Computed values

At the optB88-vdW level, WC-type niobium mononitride (under biaxial strain of +1% in the (0001) plane) shows a density of states within about 0.2 eV of the Fermi energy of 0.126 states/eV per atom, an E_strain of 5.015 meV per atom and a mean in-plane stress (negative in compression) of 7.103 GPa. According to LAK, Al2Ni (space group No. 63) has a density of states within about 0.2 eV of the Fermi energy of 0.379 states/eV per atom. According to RPBE, Sn2Ag3Ni3 (space group No. 160) has a density of states within about 0.2 eV of the Fermi energy of 0.548 states/eV per atom. According to PBEsol, YInGa2N4 (space group Pmmm) (at 10 GPa) (remark: doubtful) has a density of states within about 0.2 eV of the Fermi energy of 0.107 states/eV per atom. At the r2SCAN level, CdSiAs2 (cadmium silicon arsenide) (space group No. 156) (at 1 GPa) shows a density of states within about 0.2 eV of the Fermi energy of 0.330 states/eV per atom and an avg. Fermi velocity vF of 3.977 10⁵ m/s. At the AM05 level, Pd4InBi (space group P-6m2) (at 8 GPa) shows a density of states within about 0.2 eV of the Fermi energy of 0.459 states/eV per atom. According to PBE, VGe2Bi (space group No. 160) has a density of states within about 0.2 eV of the Fermi energy of 0.636 states/eV per atom, an avg. Fermi velocity vF of 2.946 10⁵ m/s, a spin polarisation near the Fermi level of -0.63 % and a highest spin magnetic moment among all atomic sites of 1.201 μ_B. At the PBEsol level, AuMgNa4 (space group No. 97) (under biaxial strain of +3% in the (110) plane) shows a density of states within about 0.2 eV of the Fermi energy of 0.404 states/eV per atom, an E_strain of 5.736 meV per atom and a mean in-plane stress (negative in compression) of 1.225 GPa.